Calculated properties

Q: What does HSE06 give for a carbon substitutional on nitrogen (C_N) in monoclinic BGa7N8 in Cm (Wyckoff position 4b at (0.08, 0.28, 0.53))?
A: The emission bandwidth at 300 K for electron capture by a center of charge 0 is 0.54 eV.

Q: What does r2SCAN+rVV10 with HSE06 band edges give for In on Zn's site in ZnIn2Se2S2 in P1 (in the growth that favours it most)?
A: The formation energy in the +1 charge state with the Fermi level at the valence band maximum is -1.38 eV, the formation energy in the 0 charge state with the Fermi level at the valence band maximum is 0.77 eV and the formation energy in the -1 charge state with the Fermi level at the valence band maximum is 3.47 eV.

Task: estimate the r2SCAN result for cubic Cu7O12Y (211) in Im-3 (outermost layer O, subsurface 2 Cu (out of YCu3) and O).
Answer: electron work function 6.38 eV

Task: estimate the r2SCAN+U result for the (110) surface of HfVO4 in C2/m (ending in O over O and V).
Answer: sphere-integrated magnetisation of the outermost vanadium atoms 0.73 μB

Q: What does r2SCAN with HSE06 band edges give for gold on the lithium site (Au_Li) in monoclinic AuF4Li in C2/c (remark: further charges may be stable)?
A: The (2+/+) thermodynamic transition level above the valence band edge is 0.37 eV, the (2+/+) thermodynamic transition level below the conduction band edge is 3.96 eV, the (+/0) thermodynamic transition level above the valence band edge is 2.08 eV and the (+/0) thermodynamic transition level below the conduction band edge is 2.26 eV.

Task: estimate the r2SCAN with HSE06 band edges result for a nitrogen substitutional on oxygen (N_O) in monoclinic GaNbO4 in C2/m (crystallographic site 4i, (x, y, z) = (0.36, 0, 0.3)).
Answer: emission bandwidth at 300 K for electron capture by a center of charge 0 0.67 eV

Q: What does r2SCAN give for the magnesium-lanthanum pair (Mg_Zr–La_Zr) in baddeleyite (O2Zr) (remark: the host may rearrange around La_Zr–Mg_Zr(-1))?
A: The (-/3-) thermodynamic transition level above the valence band edge is 1.08 eV.

Task: estimate the r2SCAN result for the (001) surface of RuP3 in P-1 (ending in P over Ru, from the bulk band edges).
Answer: conduction band minimum below the vacuum level 4.25 eV